Relaxed structures from a DFT study of these cases:
- an O vacancy with added NH near the interface of orthorhombic HfO2(100) on amorphous SiO2
- an O vacancy near the interface of orthorhombic HfO2(100) on amorphous SiO2

They can include metastable forms and reference structures, such as a clean host or a free molecule. Learned potentials proposed many of the starting structures, and made any amorphous part.

A periodic cell (HHf50NO173Si37), relaxed in HSE06:
262
Lattice="11.2608 0 0 0.0512 11.2991 0 0 0 25.829" pbc="T T T"
O 9.647 7.977 0.012
O 11.164 10.225 0.042
O 6.715 1.082 0.148
O 2.875 6.014 0.16
O 4.941 7.644 0.221
O 9.274 1.917 0.298
O 0.342 6.771 0.324
O 7.24 8.851 0.265
O 4.87 4.155 0.424
O 2.446 10.922 0.388
Hf 2.396 1.841 0.948
Hf 9.075 4.123 0.954
Hf 1.09 4.965 0.958
Hf 3.547 9.296 1.083
Hf 11.25 8.577 1.194
Hf 4.617 5.879 1.294
Hf 6.805 10.689 1.258
Hf 10.421 0.615 1.435
Hf 5.879 2.799 1.354
Hf 8.194 7.385 1.403
O 4.219 1.613 1.786
O 10.865 3.709 1.849
O 8.755 10.716 1.751
O 6.553 6.196 1.882
O 1.853 8.435 1.895
O 7.666 3.331 2.42
O 2.011 3.399 2.433
O 5.309 10.062 2.396
O 0.939 1.099 2.451
O 8.854 5.598 2.575
O 4.15 7.883 2.642
O 9.883 7.911 2.555
O 6.459 1.023 2.719
O 3.205 5.573 2.658
O 10.992 10.197 2.672
O 0.718 6.13 2.945
O 5.289 4.01 3.03
O 7.475 8.65 2.982
O 3.014 10.691 3.024
O 9.766 1.631 3.111
Hf 4.589 0.52 3.596
Hf 0.258 2.846 3.61
Hf 7.029 5.103 3.642
Hf 2.414 7.304 3.61
Hf 9.235 9.666 3.708
Hf 7.917 1.815 4.015
Hf 3.418 4.064 4.013
Hf 10.264 6.284 4.015
Hf 5.631 8.564 3.958
Hf 1.258 10.842 3.977
O 3.485 1.973 4.462
O 10.3 4.23 4.52
O 5.803 6.509 4.482
O 1.248 8.758 4.503
O 8.065 11.065 4.523
O 0.51 1.293 5.018
O 9.529 8.082 5.043
O 5.044 10.326 5.011
O 7.271 3.564 5.051
O 2.737 5.812 5.113
O 1.669 3.545 5.214
O 8.432 5.813 5.197
O 3.925 8.06 5.238
O 10.671 10.346 5.244
O 6.153 1.305 5.304
O 4.65 4.259 5.72
O 0.17 6.518 5.726
O 6.919 8.803 5.672
O 2.452 11.055 5.716
O 9.126 2.031 5.752
Hf 2.293 1.802 6.265
Hf 9.062 4.077 6.28
Hf 4.547 6.33 6.265
Hf 0.068 8.605 6.253
Hf 6.816 10.861 6.262
Hf 10.321 0.638 6.597
Hf 8.074 7.404 6.578
Hf 3.632 9.648 6.6
Hf 5.827 2.875 6.655
Hf 1.354 5.12 6.653
O 6.385 6.215 7.112
O 1.909 8.525 7.129
O 4.107 1.74 7.18
O 10.894 3.969 7.161
O 8.635 10.8 7.151
O 0.828 1.143 7.583
O 9.852 7.936 7.619
O 5.385 10.215 7.631
O 7.601 3.431 7.703
O 3.138 5.655 7.688
O 8.725 5.668 7.806
O 4.259 7.954 7.836
O 10.996 10.179 7.792
O 6.495 1.163 7.942
O 1.984 3.388 7.916
O 0.763 6.244 8.349
O 7.492 8.541 8.314
O 9.742 1.736 8.416
O 5.228 3.939 8.422
O 3.065 10.784 8.365
Hf 9.178 9.716 8.84
Hf 4.721 0.649 8.934
Hf 0.184 2.882 8.929
Hf 6.901 5.199 8.898
Hf 2.5 7.407 8.858
Hf 10.149 6.383 9.147
Hf 1.218 10.799 9.13
Hf 7.9 1.926 9.327
Hf 5.678 8.673 9.274
Hf 3.404 4.03 9.358
O 1.204 8.738 9.639
O 5.66 6.58 9.684
O 10.235 4.31 9.778
O 8.222 11.219 9.933
O 3.511 1.959 9.982
O 0.641 1.235 10.093
O 9.536 8.147 10.192
O 5.15 10.442 10.218
O 2.73 5.836 10.259
O 10.652 10.362 10.31
O 7.279 3.702 10.39
O 8.361 5.953 10.366
O 3.877 8.192 10.505
O 6.156 1.459 10.586
O 1.599 3.574 10.618
O 6.964 8.915 10.946
O 4.641 4.299 11.047
O 11.153 6.499 10.995
O 9.111 2.201 11.14
O 2.24 10.81 11.101
Hf 4.427 6.398 11.448
Hf 0.066 8.627 11.351
Hf 2.162 1.561 11.5
Hf 9.025 4.268 11.464
Hf 6.712 10.926 11.629
Hf 9.951 0.416 11.656
Hf 8.196 7.528 11.816
Hf 1.26 5.362 11.861
Hf 5.896 3.037 12.081
O 6.359 6.341 12.141
N 1.82 7.99 12.223
Hf 3.335 9.454 12.256
O 10.841 4.019 12.492
O 0.271 1.494 12.589
O 8.447 11.031 12.553
O 3.457 0.971 12.934
O 3.103 5.684 12.899
O 9.878 8.14 12.856
O 10.983 10.259 12.885
O 8.757 5.784 12.955
O 5.16 10.335 13.028
O 6.084 1.237 13.08
H 1.419 7.817 13.142
O 7.459 3.783 13.198
O 4.616 7.718 13.158
O 1.91 3.245 13.255
Si 0.289 2.89 13.385
O 7.288 8.234 13.531
O 4.551 3.35 13.576
Si 6.095 7.2 13.556
Si 4.786 0.488 13.735
O 0.875 5.82 13.819
Si 10.343 9.234 13.982
Si 7.803 5.129 14.114
O 2.708 9.769 14.136
Si 3.177 3.444 14.372
Si 2.365 6.033 14.371
O 6.469 5.977 14.596
O 10.997 2.683 14.841
O 0.355 8.654 14.791
O 9.225 9.583 15.096
O 2.926 4.79 15.233
O 2.586 7.377 15.227
Si 1.921 8.866 15.196
O 4.775 0.628 15.366
O 2.856 2.27 15.447
O 8.693 4.971 15.449
O 0.394 0.291 15.954
Si 11.037 1.762 16.165
Si 4.106 1.771 16.336
O 9.495 7.339 16.422
O 5.04 3.105 16.497
O 9.489 1.55 16.574
Si 9.206 8.928 16.593
Si 9.389 5.754 16.693
O 1.823 9.508 16.691
O 10.785 5.007 17.033
Si 0.587 10.46 17.128
O 0.558 2.626 17.282
O 7.474 3.06 17.267
O 7.781 9.145 17.388
O 10.447 9.651 17.366
Si 6.014 3.561 17.701
O 3.69 1.346 17.85
Si 8.668 2.155 17.82
Si 11.05 3.799 18.091
O 6.066 5.136 18.098
O 8.601 5.55 18.07
O 0.91 11.289 18.48
O 8.033 0.944 18.661
O 9.699 3.083 18.664
Si 7.065 8.899 18.852
O 5.545 2.743 19.009
Si 7.302 5.79 18.958
O 7.277 7.361 19.234
O 5.455 9.056 19.155
Si 4.249 1.835 19.311
O 0.662 4.303 19.323
O 1.27 6.873 19.663
O 7.795 9.914 19.877
Si 0.341 10.918 19.946
Si 8.427 0.07 19.954
O 0.554 9.341 20.045
O 10.054 11.239 20.041
O 4.719 0.542 20.129
O 3.285 2.651 20.346
O 7.438 5.059 20.384
Si 1.157 5.412 20.352
O 3.082 8.694 20.381
Si 1.548 8.205 20.544
Si 4.686 8.774 20.578
O 2.627 5.081 20.893
O 1.003 0.438 21.12
O 5.07 4.337 21.189
O 7.974 0.871 21.254
O 5.198 7.429 21.323
Si 3.558 3.886 21.396
O 0.186 5.502 21.648
Si 4.688 0.177 21.707
Si 6.571 4.611 21.665
O 5.051 9.905 21.683
O 1.066 7.921 22.067
O 7.224 3.256 22.228
O 3.264 0.446 22.358
Si 7.238 1.664 22.411
Si 1.692 0.659 22.546
O 5.75 1.059 22.542
O 6.49 5.76 22.806
Si 0.453 6.607 22.809
Si 5.464 7.015 22.868
O 3.355 3.655 22.992
O 1.379 2.13 23.142
O 4.085 6.691 23.629
O 10.357 6.755 23.664
O 6.174 8.209 23.727
O 1.24 10.879 23.655
O 8.092 1.416 23.767
O 1.616 6.213 23.84
Si 2.502 2.846 24.112
Si 2.825 6.953 24.643
O 3.306 1.742 24.948
O 2.658 8.477 25.147
Si 5.87 8.676 25.225
Si 1.146 11.067 25.238
Si 7.907 1.928 25.259
Si 10.148 6.434 25.254
O 1.869 3.576 25.475
O 10.636 4.79 25.512
O 7.414 3.424 25.618
O 5.199 10.099 25.613
O 0.584 1.232 25.758
O 8.602 5.891 25.804

A periodic cell (Hf50O174Si37), relaxed in r2SCAN:
261
Lattice="11.2608 0 0 0.0512 11.2991 0 0 0 25.829" pbc="T T T"
O 11.147 10.261 0.027
O 2.867 6.044 0.15
O 6.675 1.127 0.152
O 4.931 7.676 0.223
O 9.249 1.947 0.294
O 0.333 6.8 0.308
O 7.23 8.883 0.258
O 4.834 4.171 0.412
O 2.434 10.943 0.385
Hf 2.394 1.876 0.935
Hf 9.062 4.159 0.945
Hf 1.084 4.989 0.924
Hf 3.539 9.32 1.065
Hf 11.239 8.613 1.176
Hf 6.79 10.726 1.244
Hf 4.608 5.901 1.28
Hf 10.413 0.653 1.425
Hf 5.863 2.833 1.355
Hf 8.186 7.423 1.391
O 8.743 10.743 1.738
O 4.21 1.636 1.78
O 10.856 3.73 1.828
O 6.548 6.22 1.859
O 1.845 8.456 1.869
O 0.939 1.135 2.441
O 2.01 3.44 2.412
O 7.662 3.364 2.414
O 5.307 10.094 2.39
O 9.878 7.949 2.543
O 3.199 5.614 2.647
O 8.852 5.634 2.567
O 6.453 1.057 2.715
O 4.138 7.931 2.661
O 10.991 10.233 2.664
O 0.71 6.162 2.94
O 5.28 4.048 3.023
O 7.468 8.664 2.994
O 3.009 10.718 3.029
O 9.759 1.659 3.106
Hf 4.587 0.553 3.598
Hf 0.256 2.888 3.593
Hf 7.026 5.15 3.634
Hf 2.396 7.343 3.601
Hf 9.228 9.71 3.699
Hf 7.909 1.857 4
Hf 3.408 4.112 3.999
Hf 10.256 6.334 4.003
Hf 5.623 8.604 3.969
Hf 1.255 10.884 3.972
O 3.471 2.01 4.449
O 10.286 4.27 4.493
O 5.793 6.541 4.474
O 1.245 8.796 4.497
O 8.049 11.1 4.512
O 0.503 1.339 5.013
O 7.257 3.61 5.039
O 9.52 8.132 5.042
O 5.029 10.365 5.021
O 2.73 5.862 5.098
O 1.657 3.598 5.188
O 8.425 5.864 5.202
O 10.666 10.392 5.237
O 6.137 1.346 5.286
O 3.942 8.095 5.294
O 9.114 2.074 5.738
O 4.637 4.3 5.71
O 0.155 6.566 5.721
O 6.909 8.842 5.693
O 2.44 11.087 5.733
Hf 2.291 1.853 6.247
Hf 9.072 4.127 6.26
Hf 4.555 6.359 6.279
Hf 0.059 8.661 6.254
Hf 6.813 10.908 6.264
Hf 10.309 0.685 6.585
Hf 5.838 2.921 6.632
Hf 1.353 5.182 6.625
Hf 8.081 7.461 6.59
Hf 3.619 9.687 6.631
O 10.898 4.008 7.124
O 6.396 6.262 7.115
O 1.901 8.546 7.125
O 8.633 10.835 7.129
O 4.099 1.797 7.174
O 0.826 1.205 7.591
O 9.859 7.992 7.63
O 7.626 3.471 7.681
O 3.129 5.704 7.666
O 5.386 10.255 7.657
O 8.762 5.728 7.827
O 10.983 10.242 7.798
O 6.475 1.226 7.909
O 1.986 3.434 7.861
O 4.234 8.009 7.957
O 0.759 6.299 8.349
O 9.74 1.774 8.392
O 5.261 4.02 8.387
O 7.483 8.577 8.351
O 3.041 10.835 8.387
Hf 4.718 0.692 8.933
Hf 0.184 2.971 8.906
Hf 6.99 5.215 8.871
Hf 2.433 7.464 8.894
Hf 9.167 9.765 8.876
Hf 1.169 10.932 9.113
Hf 10.164 6.5 9.207
Hf 7.914 1.913 9.298
Hf 3.416 4.047 9.266
Hf 5.689 8.749 9.316
O 1.178 8.858 9.621
O 10.27 4.421 9.74
O 5.804 6.646 9.707
O 8.016 11.173 9.802
O 3.498 2.006 9.923
O 0.57 1.364 10.14
O 2.819 5.856 10.211
O 9.544 8.209 10.231
O 5.077 10.49 10.271
O 7.322 3.723 10.358
O 8.376 6.007 10.436
O 10.606 10.488 10.363
O 1.623 3.667 10.516
O 6.156 1.494 10.587
O 3.939 8.211 10.693
O 4.7 4.274 11.003
O 0.095 6.664 11.017
O 9.165 2.206 11.062
O 6.937 8.908 11.07
O 2.062 10.94 11.069
Hf 4.579 6.299 11.287
Hf 9.104 4.271 11.432
Hf 0.15 8.781 11.408
Hf 2.151 1.738 11.514
Hf 6.763 10.944 11.64
Hf 10.177 0.589 11.782
Hf 1.362 5.389 11.863
Hf 8.175 7.55 11.944
Hf 6.027 3.003 12.065
Hf 3.232 9.688 12.075
O 10.933 4.087 12.347
O 6.208 6.384 12.431
O 8.539 11.143 12.453
O 0.438 1.733 12.672
O 3.46 0.82 12.83
O 3.192 6.305 12.819
O 9.866 8.267 12.838
O 8.834 5.756 12.955
O 11.066 10.356 12.969
O 6.084 1.189 13.078
O 2.114 3.424 13.071
O 5.204 10.232 13.051
O 7.708 3.634 13.171
O 4.666 3.342 13.473
Si 0.346 3.205 13.581
Si 4.78 0.401 13.707
O 1.02 5.674 13.83
O 7.36 8.057 13.784
Si 6.268 6.927 14.01
Si 10.343 9.314 14.008
O 2.714 9.606 14.005
Si 8.127 4.911 14.167
Si 3.296 3.583 14.264
Si 3.356 6.471 14.47
O 0.569 4.543 14.618
O 4.805 7.246 14.553
O 10.662 2.455 14.685
O 6.814 5.616 14.801
O 0.311 8.647 14.79
O 3.396 4.977 15.05
O 9.215 9.671 15.106
Si 1.875 8.863 15.158
O 4.658 0.637 15.323
O 2.855 2.448 15.341
O 9.118 4.821 15.429
O 2.451 7.384 15.405
O 0.325 0.308 15.921
Si 10.877 1.745 16.1
Si 4.041 1.836 16.264
O 5.064 3.099 16.429
O 9.496 7.36 16.351
Si 9.215 8.95 16.579
O 1.84 9.614 16.608
O 9.401 1.453 16.69
Si 9.511 5.781 16.697
O 0.456 2.695 17.12
Si 0.584 10.502 17.098
O 7.47 3.114 17.281
O 10.892 5.198 17.29
O 7.787 9.157 17.372
O 10.47 9.642 17.364
Si 5.984 3.581 17.667
O 3.575 1.442 17.777
Si 8.631 2.195 17.89
O 8.511 5.563 17.926
Si 11.088 3.814 18.11
O 5.993 5.157 18.079
O 0.882 0.022 18.455
O 9.708 3.131 18.673
O 7.931 1.06 18.791
Si 7.056 8.904 18.828
Si 7.273 5.801 18.889
O 5.485 2.749 18.958
O 5.441 9.045 19.114
O 7.283 7.366 19.215
Si 4.173 1.86 19.251
O 0.767 4.17 19.364
O 1.242 6.833 19.636
O 7.764 9.927 19.861
Si 0.336 10.918 19.902
O 10.041 11.23 19.922
Si 8.413 0.073 19.969
O 4.619 0.529 20.032
O 0.558 9.338 19.998
O 3.254 2.671 20.337
O 7.448 5.052 20.309
Si 1.18 5.37 20.341
O 3.073 8.665 20.345
Si 1.532 8.18 20.499
Si 4.677 8.77 20.542
O 2.664 5.126 20.911
O 0.951 0.44 21.108
O 5.094 4.319 21.155
O 5.202 7.436 21.304
O 8.057 0.778 21.354
Si 3.576 3.9 21.384
Si 4.654 0.194 21.621
Si 6.6 4.609 21.608
O 0.196 5.466 21.637
O 5.044 9.924 21.627
O 1.053 7.909 22.029
O 7.278 3.255 22.155
O 3.245 0.449 22.316
O 5.721 1.114 22.417
Si 7.239 1.666 22.384
Si 1.675 0.674 22.517
O 6.511 5.758 22.759
Si 0.45 6.595 22.781
Si 5.475 7.009 22.845
O 3.386 3.667 22.985
O 1.385 2.154 23.113
O 4.097 6.68 23.618
O 10.353 6.767 23.638
O 1.23 10.904 23.643
O 6.176 8.207 23.718
O 8.029 1.436 23.78
O 1.613 6.216 23.825
Si 2.51 2.862 24.088
Si 2.824 6.967 24.616
O 3.302 1.752 24.935
O 2.661 8.498 25.114
Si 10.137 6.463 25.231
Si 5.862 8.699 25.209
Si 1.136 11.098 25.226
Si 7.874 1.967 25.263
O 1.869 3.605 25.448
O 10.625 4.812 25.489
O 7.39 3.47 25.616
O 5.189 10.128 25.588
O 0.575 1.268 25.745
O 8.588 5.924 25.789
O 9.637 8.012 25.818
